## AlI₂–I bond-breaking step AlI₃* → AlI₂* + I* on Al-terminated Al₃Ta(110) with 8.6 CH₃O nm⁻² preadsorbed, lateral cell area: 1.4 nm²
optB88-vdW//rev-vdW-DF2 results
remark: the same calculation in rev-vdW-DF2 missed its lab check on clean surfaces' barriers; the layer has a lower arrangement that the search missed; the surface itself rearranges; only an estimate, as no saddle converged
transition-state energy referenced to the vapor-phase reactant: -0.15 eV